gas-phase abstraction from SiHCl$_{3}$ by CH$_{3}$ to form SiCl$_{3}$ and CH$_{4}$ / r2SCAN-D4//ωB97X-D3(BJ) (remark: the same calculation in ωB97M-V missed its lab check on activation energies) / activation enthalpy at 298 K (from separated reactants, doublet path): 10.4 kJ/mol
α-cristobalite SiO2(101) with 4.9 single silanols per nm², reaction O-H* + TiI4 → O-TiI3* + HI (first ligand exchange), 1.63 nm² cell / transition-state theory on HSE06-D3(BJ)//r2SCAN+rVV10 (remark: r2SCAN+rVV10 missed its lab check on barriers) / log10 of the rate constant of crossing the barrier in s⁻¹ (from the adsorbed state, 300 °C): 7.0 / log10 of the rate constant of crossing the barrier in s⁻¹ (from the adsorbed state, 400 °C): 7.8